DFT results

We ran PET-OMAD-S (machine-learned potential) on Ag3AsSe4 in P-43m, no. 215 (-2.4% (111) biaxial strain, out-of-plane dimension fixed) (remark: without LO-TO splitting) and found that its highest optical phonon frequency at Γ is 245 1/cm.
When In2Al2PAs3 in Cm, no. 8 is calculated with DFT (r2SCAN), the average nearest-neighbor distance at the 4-coordinate In site is 2.588 Å.
When TlClBr2 in P1, no. 1 is calculated with DFT-LDA, the electron band mass is 0.35 m0.
We ran hybrid DFT (HSE06) on In3GaAlSb5 in Cm, no. 8 and found that its electron band mass is 0.04 m0.